First-principles data

Within r²SCAN ΔSCF on r²SCAN+rVV10 geometries, a surface O atom (bonded to 3 Zn, and to Zn of the adsorbate; level with the adsorbate-free surface's top heavy atom) beside the adsorbed product of the step O-ZnEt* + O3 → O-Zn(CH2CH2-OOOH)* (earlier: ZnEt2 binds at O-H and loses Et as C2H6) on hydroxylated wurtzite ZnO(0001), with 5.6 bridging OH per nm² (coverage 0.92 per nm²) (remark: its lab check passed, but had no case like this; the slab has an unscreened polarization field; the product may have lower forms) is found to have a final-state contribution to the O 1s core-level shift relative to the substrate peak of -0.08 eV.